Crystal & Space group & observed & Functional & Shear modulus G [GPa] & Elastic modulus (E) [GPa] \\
\hline
TaVO4 & Cmmm & - & r²SCAN & 102 & 265 \\
Li$_2$MgHfZrN$_4$ & P2/c, no. 13 & - & r²SCAN & 129 & 307 \\
Ho$_2$ScHfB$_8$ & P6/mmm, no. 191 & - & r²SCAN & 197 & 443 \\
AcPdIn & P$\bar{6}$2m, no. 189 & - & PBEsol & 28 & 75 \\
GdAg8In7Te12Se4 & P1 & - & r²SCAN+rVV10 & 11 & 30 \\
CaAsOF$_5$ & P1, no. 1 & - & r²SCAN & 18 & 41 \\
Sc5Se6S2 & P21 & - & r²SCAN+rVV10 & 26 & 67 \\
Na$_{17}$BaMg$_{18}$RhBi$_{17}$ & Cm, no. 8 & - & r²SCAN+rVV10 & 15 & 38 \\
CsGe$_6$Nb$_{24}$Te$_{24}$ & P4/m, no. 83 & - & r²SCAN+rVV10 & 13 & 33 \\
Cu$_2$CdSiS$_4$ & P2$_1$/m, no. 11 & - & r²SCAN+rVV10 & 20 & 54 \\
La$_3$MoO$_7$ & P2$_1$2$_1$2$_1$, no. 19 & - & r²SCAN+U & 59 & 151 \\
CsGa(SeO4)2 & R-3 & - & r²SCAN+rVV10 & 24 & 58 \\
Mn$_2$InTaO$_6$ & R3, no. 146 & - & r²SCAN+U & 71 & 189 \\
LiTiRhGe & F$\bar{4}$3m, no. 216 & - & r²SCAN & 77 & 198 \\
Zn$_2$NiRe$_2$TeO$_{14}$ & P$\bar{3}$1c, no. 163 & - & r²SCAN+rVV10 & 37 & 93 \\
anhydrite (CaSO$_4$) & - & shear modulus = 34 GPa (anhydrite), Young's modulus = 87 GPa (anhydrite) & r²SCAN+rVV10 & 34 & 89 \\